DFT results

1. HfCa2O4 in P2_1/c, no. 14, gap: HSE06, wavelength: 589, thickness: 500: r2SCAN+rVV10 calculated EP at the smallest direct gap 0.44 eV